First-principles data

In$_{5}$Sc$_{4}$Ti in P4/mmm, no. 123 | PBEsol+DMFT | largest lasting moment of a d shell in the paramagnet 0.486 μB | largest instantaneous moment of a d shell 1.713 μB | mass enhancement of the quasiparticles 1.087